DFT results

| compound | symmetry | case | theory | remark | result |
|---|---|---|---|---|---|
| InGa3Te2Se2 | P3m1 | - | PBE+D3(BJ) | doubtful: the gap is so narrow that the bands may be inverted | hole mass (harmonic mean over directions) 0.115 m_e |
| GeSn$_3$Zn$_2$O$_6$ | P4mm | - | HSE06 | - | theoretical smallest direct gap 2.577 eV |
| Mn2SbBr | P3m1 | - | TPSS | - | net moment 0.0 μB/atom |
| AgAl$_3$ | Pm-3m | lattice parameters set to CuAl$_3$ values | PBE | - | density of states within about 0.2 eV of the Fermi level 0.322 states/eV per atom; mean Fermi velocity 13.11 10⁵ m/s |
| TeTiO4 | Cmmm | - | r2SCAN+rVV10 | - | hole mass (harmonic mean over directions) 1.654 m_e |
| CoGe$_2$ | Cmce | +1% biaxial strain parallel to (001) | LDA (VWN) | - | density of states within about 0.4 eV of the Fermi level 0.430 states/eV per atom |
| Bi2FeAlO6 | R-3 | +2% biaxial strain in the (0001) plane, other dimensions held | SevenNet-l3i5 (machine-learned potential) | - | energy relative to the unstrained cell 8.530 meV/atom; mean in-plane stress, positive in tension 5.551 GPa |
| GeSn$_3$O$_4$ | - | atomically thin sheet | PW91 | - | ionization energy 5.4 eV |